First-principles data

Task: estimate the GGA-PBE result for ordered HfSi0.75Ge0.25 (Cmmm).
Answer: DOS near EF (about ±0.2 eV) 0.458 states/eV per atom

Q: What does MS2 give for ordered Si0.5Ge0.5 (P63/mmc)?
A: The DOS near EF (about ±0.2 eV) is 0.358 states/eV per atom and the ΔE (vs. P3m1 phase) is 417.3 meV/atom.

Q: What does MS2 give for Si2Bi2O (I4/mmm) (at 1 GPa)?
A: The DOS near EF (about ±0.2 eV) is 0.354 states/eV per atom.

Q: What does GGA-PBE give for TiNbRu2 intermetallic (Fm-3m) (at 15 GPa) (remark: doubtful)?
A: The DOS near EF (about ±0.2 eV) is 0.791 states/eV per atom.

Task: estimate the GGA-PBE result for NaLiHg intermetallic (P-6m2) (on the lattice of NaAuHg).
Answer: DOS near EF (about ±0.2 eV) 0.484 states/eV per atom, mean Fermi velocity ⟨vF⟩ 7.109 10⁵ m/s, polycrystalline shear modulus in the Voigt-Reuss-Hill approximation 8.48 GPa, VRH Young's modulus 22.47 GPa, C11 39.97 GPa and C12 17.99 GPa

Q: What does GGA-PBE give for hafnium zirconium nitride (HfZr2N3) (P-3m1) (+0.75% uniaxial strain along [0001])?
A: The DOS near EF (about ±0.2 eV) is 0.318 states/eV per atom, the strain-induced change in total energy is 0.606 meV/atom and the σ (uniaxial, tension positive) is 2.294 GPa.

Q: What does PBE+D3(BJ) give for AlGaNAs (R3m) (-0.5% uniaxial strain along [0001])?
A: The DOS near EF (about ±0.2 eV) is 0.147 states/eV per atom.

Task: estimate the GGA-PBEsol result for MoNBr (Cmmm) (at 6 GPa).
Answer: DOS near EF (about ±0.2 eV) 0.725 states/eV per atom

Task: estimate the GGA-PBE result for NiAs-type VS (P63/mmc).
Answer: DOS near EF (about ±0.2 eV) 0.792 states/eV per atom and mean Fermi velocity ⟨vF⟩ 3.477 10⁵ m/s

Task: estimate the DFT-LDA result for L12 Pd3Ti (remark: doubtful).
Answer: DOS near EF (about ±0.2 eV) 0.323 states/eV per atom

Q: What does r²SCAN give for hafnium titanium vanadium silicide (HfTi2VSi4) (Pmm2) (at 2 GPa)?
A: The DOS near EF (about ±0.2 eV) is 0.468 states/eV per atom.

Q: What does DFT-LDA give for hcp K?
A: The DOS near EF (about ±0.2 eV) is 0.742 states/eV per atom and the mean Fermi velocity ⟨vF⟩ is 7.793 10⁵ m/s.

Q: What does GGA-PBEsol give for GaAl3As4 (P-3m1) (-2.4% biaxial strain in the (11-20) plane)?
A: The DOS near EF (about ±0.2 eV) is 0.283 states/eV per atom, the strain-induced change in total energy is 8.808 meV/atom and the average in-plane stress (tensile positive) is -3.303 GPa.

Task: estimate the GGA-PBEsol result for dhcp Al (P63/mmc) (+3% biaxial strain in the (0001) plane, other dimensions held).
Answer: DOS near EF (about ±0.2 eV) 0.426 states/eV per atom, mean Fermi velocity ⟨vF⟩ 12.84 10⁵ m/s, strain-induced change in total energy 16.62 meV/atom and average in-plane stress (tensile positive) 4.828 GPa

Task: estimate the PW91 result for BiTaS2 (R-3m).
Answer: DOS near EF (about ±0.2 eV) 0.646 states/eV per atom and mean Fermi velocity ⟨vF⟩ 4.284 10⁵ m/s

Q: What does GGA-PBEsol give for 15R-SiC?
A: The DOS near EF (about ±0.2 eV) is 0.151 states/eV per atom.

Task: estimate the PW91 result for Nb4CP3 (Pmmm) (at 5 GPa).
Answer: DOS near EF (about ±0.2 eV) 0.556 states/eV per atom

Task: estimate the PBE+D2 result for yttrium indium nitride (YInN2) (P4/mmm) (remark: doubtful).
Answer: DOS near EF (about ±0.2 eV) 0.029 states/eV per atom

Q: What does GGA-PBE give for Ti2Ru3Al3 (P-4m2) (+1.6% biaxial strain in the (100) plane, other dimensions held)?
A: The DOS near EF (about ±0.2 eV) is 0.516 states/eV per atom, the strain-induced change in total energy is 7.409 meV/atom and the average in-plane stress (tensile positive) is 5.262 GPa.

Task: estimate the r²SCAN result for AgCuIn2 intermetallic (Pmmm).
Answer: DOS near EF (about ±0.2 eV) 0.293 states/eV per atom and mean Fermi velocity ⟨vF⟩ 10.77 10⁵ m/s

Q: What does GGA-PBE give for WC-type HfN?
A: The DOS near EF (about ±0.2 eV) is 0.751 states/eV per atom and the mean Fermi velocity ⟨vF⟩ is 3.470 10⁵ m/s.

Task: estimate the r²SCAN result for CuIn2 intermetallic (Fm-3m) (on the lattice of AuIn2).
Answer: DOS near EF (about ±0.2 eV) 0.367 states/eV per atom and mean Fermi velocity ⟨vF⟩ 12.49 10⁵ m/s

Q: What does GGA-PBEsol give for tungsten phosphide (WP2) (Cmc21) (+1% biaxial strain in the (100) plane)?
A: The DOS near EF (about ±0.2 eV) is 0.180 states/eV per atom.

Q: What does DFT-LDA give for silver copper sulfide (AgCuS) (P4/nmm) (at 8 GPa) (remark: doubtful)?
A: The DOS near EF (about ±0.2 eV) is 0.075 states/eV per atom.